Sr4LaFe4CrO15 (Cm) by r2SCAN+U shifted to the HSE06 gap -> refractive index in the long-wavelength limit 2.92, high-frequency dielectric constant 8.53, n at 589 nm 3.14, static electronic birefringence 0.411, Δn(589 nm) 1.448, E_onset (direct absorption, α = 1/μm) 1.27 eV
Ga2PbS4 (Fddd, no. 70) by r2SCAN shifted to the HSE06 gap + SOC -> refractive index in the long-wavelength limit 2.60, high-frequency dielectric constant 6.77, n at 589 nm 2.82, static electronic birefringence 0.080, Δn(589 nm) 0.126, constringence 8.7
Bi2SeSI2 (Pm) by r2SCAN+rVV10 shifted to the HSE06 gap -> refractive index in the long-wavelength limit 2.91, high-frequency dielectric constant 8.46, n at 589 nm 3.35, static electronic birefringence 0.243, Δn(589 nm) 0.397, E_onset (direct absorption, α = 1/μm) 2.37 eV
CsRuS2O8 (C2/m, no. 12) by r2SCAN shifted to the HSE06 gap -> refractive index in the long-wavelength limit 1.74, high-frequency dielectric constant 3.02, n at 589 nm 1.78, static electronic birefringence 0.116, Δn(589 nm) 0.164, E_onset (direct absorption, α = 1/μm) 2.81 eV